Relaxed structures from a DFT study of Mg on Zn's site next to Sn on Zn's site in ZnO (P63mc)

They can include metastable forms, forms that only their symmetry keeps from distorting, and reference structures, such as a clean host or a free molecule. Many lattices were held, and may come from another functional. Learned potentials proposed many of the starting structures, and made any amorphous part.

A supercell with the defect (1 Mg, 70 O, 1 Sn and 68 Zn atoms, charge +1, net moment 1 μB), relaxed in HSE06:
140
Lattice="0 11.2078 -5.2115 8.0885 -8.4059 -5.2115 -8.0885 -8.4059 -5.2115" pbc="T T T"
O -0.004 -9.357 -13.672
O -0.038 -3.711 -13.685
Zn -0.055 -7.529 -13.026
Zn -1.695 -4.692 -13.019
Sn 1.618 -4.666 -13.042
Zn -3.24 -1.864 -13.031
Zn -0.02 -1.785 -13.015
Zn 3.255 -1.785 -13.016
O -0.003 -13.054 -11.063
O -1.62 -10.266 -11.06
O 1.617 -10.263 -11.06
O 0.005 -7.468 -11.063
O 3.23 -7.468 -11.062
O -1.61 -4.67 -11.056
O -3.222 -1.874 -11.054
O 0.004 -1.869 -11.052
O 3.231 -1.869 -11.053
O -4.844 0.926 -11.055
O -1.608 0.932 -11.053
O 1.617 0.928 -11.054
O 4.842 0.933 -11.053
O -3.232 -7.464 -11.049
O 1.617 -4.671 -11.014
Zn -0.028 -14.92 -10.527
Mg -6.471 1.83 -10.524
Zn -1.628 -12.128 -10.432
Zn 1.617 -12.127 -10.437
Zn -0.005 -9.347 -10.425
Zn 1.617 -6.605 -10.368
Zn -1.618 -6.539 -10.417
Zn -3.242 -3.737 -10.425
Zn -0.057 -3.7 -10.365
Zn 3.292 -3.699 -10.366
Zn -4.844 -0.947 -10.444
Zn -1.621 -0.927 -10.417
Zn 1.617 -0.926 -10.405
Zn 4.855 -0.926 -10.418
Zn -3.226 1.858 -10.439
Zn 0.006 1.866 -10.416
Zn 3.228 1.866 -10.416
Zn 6.461 1.858 -10.44
O -1.63 -12.128 -8.453
O 1.617 -12.138 -8.452
O 0.001 -9.335 -8.451
O 3.234 -9.335 -8.451
O -6.471 -3.735 -8.455
O -3.224 -3.74 -8.451
O 6.46 -3.74 -8.451
O -4.849 -0.952 -8.46
O -6.471 1.834 -8.506
O -3.235 1.867 -8.45
O 6.47 1.867 -8.452
O -4.815 4.696 -8.473
O -3.231 -9.334 -8.45
O -4.851 -6.535 -8.427
O -1.607 -6.535 -8.445
O 1.618 -6.537 -8.424
O 4.843 -6.535 -8.446
O 0.002 -3.73 -8.42
O 3.234 -3.73 -8.421
O -1.612 -0.934 -8.442
O 1.618 -0.932 -8.434
O 4.847 -0.934 -8.443
O 0.004 1.867 -8.438
O 3.231 1.867 -8.439
O -1.601 4.675 -8.447
O 1.618 4.672 -8.442
O 4.837 4.675 -8.448
Zn -4.834 -10.282 -7.828
Zn -1.618 -10.259 -7.818
Zn 1.617 -10.257 -7.817
Zn 4.853 -10.258 -7.819
Zn -3.223 -7.472 -7.831
Zn -0.004 -7.476 -7.801
Zn 3.239 -7.476 -7.802
Zn -4.851 -4.654 -7.837
Zn -1.619 -4.675 -7.805
Zn 1.618 -4.669 -7.798
Zn 4.855 -4.675 -7.805
Zn -6.471 -1.875 -7.826
Zn -3.225 -1.878 -7.824
Zn 0.005 -1.856 -7.792
Zn 3.231 -1.856 -7.793
Zn 6.46 -1.878 -7.825
Zn -4.799 0.877 -7.814
Zn -1.604 0.93 -7.815
Zn 1.618 0.934 -7.799
Zn 4.839 0.929 -7.815
Zn -3.158 3.715 -7.808
Zn 0.015 3.733 -7.815
Zn 3.221 3.733 -7.815
Zn -1.612 6.542 -7.82
Zn 1.618 6.54 -7.824
O -4.851 -4.648 -5.851
O -6.471 -7.481 -5.796
O -3.221 -7.477 -5.845
O 0.004 -7.477 -5.831
O 3.231 -7.477 -5.832
O 6.457 -7.477 -5.846
O -1.617 -4.67 -5.833
O 1.618 -4.671 -5.829
O 4.852 -4.67 -5.834
O -3.234 -1.86 -5.848
O 0.004 -1.862 -5.819
O 3.231 -1.862 -5.82
O -1.621 0.942 -5.837
O 1.618 0.932 -5.819
O -3.244 3.736 -5.844
O -0.002 3.732 -5.836
O 3.237 3.732 -5.836
O -1.631 6.532 -5.843
O 1.617 6.538 -5.844
O -0.01 9.332 -5.844
Zn -4.824 -6.514 -5.315
Zn -1.605 -6.536 -5.215
Zn 1.618 -6.538 -5.207
Zn 4.84 -6.536 -5.215
Zn -3.225 -3.723 -5.221
Zn 0.002 -3.735 -5.21
Zn 3.234 -3.735 -5.21
Zn -4.85 -0.942 -5.214
Zn -1.618 -0.928 -5.216
Zn 1.618 -0.931 -5.181
Zn 4.854 -0.928 -5.216
Zn -3.236 1.866 -5.206
Zn 0 1.868 -5.203
Zn 3.236 1.868 -5.203
Zn -1.611 4.669 -5.215
Zn 1.618 4.671 -5.223
Zn -0.01 7.46 -5.233
O -3.223 -3.722 -3.241
O 0 -3.737 -3.234
O 3.236 -3.738 -3.234
O -1.622 -0.928 -3.238
O 1.618 -0.931 -3.191
O -0.002 1.871 -3.216
Zn -0.019 -1.876 -2.617
Zn -1.629 0.934 -2.621
Zn 1.618 0.945 -2.606
Zn -0.002 3.752 -2.626
